First-principles data

1. Mn3Al2Ge3O12 garnet: r2SCAN+U V/N 10.5 Å^3/atom
2. LiCrMo2O8 (P2): r2SCAN+U E_form -2.07 eV atom⁻¹
3. CsK2Ag3P2 (R-3m): DD-RSH-CAM with spin-orbit coupling theoretical band gap 2.03 eV
4. Sr2ScNbO6 (P21/c): r²SCAN ΔE vs. competing phases -64 meV/atom
5. cubic double perovskite Ba2FeMoO6: GGA-PBE E_form -2.28 eV atom⁻¹
6. TlThF5 (P21/m): r²SCAN crystal density 7.81 g/cc, ΔE vs. competing phases 39 meV/atom, cohesive energy (E_coh) 5.50 eV atom⁻¹
7. Rb2HfI6 (Fm-3m): r2SCAN+rVV10 V/N 41.9 Å^3/atom
8. K2Ge4Se4S5 (P1): HSE theoretical min. direct gap 2.54 eV
9. PrIrPtB (P3212): GGA-PBE V/N 17.2 Å^3/atom
10. PbAu2S2 (C2/c): r2SCAN+rVV10 magnetic moment 0.00 μB/atom
11. Cu4B12S7 (I41): r2SCANh theoretical min. direct gap 2.06 eV, crystal density 3.40 g/cc
12. Ba3Ti3O6(BO3)2 (P-62m): HSE theoretical min. direct gap 4.15 eV
13. MgVO2 (R-3m): r2SCAN+U E_form -2.59 eV atom⁻¹
14. Y2NiN2 (I4/mmm): r²SCAN magnetic moment 0.00 μB/atom
15. LiAsO3 (Pnna): r2SCANh theoretical min. direct gap 4.42 eV, crystal density 4.88 g/cc, ΔE vs. competing phases 42 meV/atom [measured: LiAsO3 (C2/c): density = 3.66 g/cm³ (single crystal, pycnometry)]
16. As4S4·2H2O (P1): r2SCAN+D4 theoretical band gap 2.18 eV
17. Rb2HfOF4 (Pnma): r2SCAN+rVV10 crystal density 5.31 g/cc, ΔE vs. competing phases -24 meV/atom, cohesive energy (E_coh) 5.43 eV atom⁻¹
18. Tl2AgSbSe3 (P213): r2SCAN+rVV10 bulk modulus B 22 GPa
19. LiCo5 (Cmmm): r²SCAN crystal density 7.69 g/cc, ΔE vs. competing phases 72 meV/atom, cohesive energy (E_coh) 4.14 eV atom⁻¹, total DOS at the Fermi energy 0.75 per eV per atom
20. CaTa2O6 (Pmc21): GGA-PBE theoretical min. direct gap 3.02 eV
21. Hf8Fe11Co4Zn (C2/m): r²SCAN magnetic moment 1.04 μB/atom
22. MnB2O4 (C2221): r2SCAN+U crystal density 3.77 g/cc
23. Na3AgCu2O6 (P-1): r2SCAN+rVV10 V/N 11.7 Å^3/atom
24. NaTlPb2F6 (P3m1): r²SCAN crystal density 7.14 g/cc, ΔE vs. competing phases 58 meV/atom, cohesive energy (E_coh) 3.85 eV atom⁻¹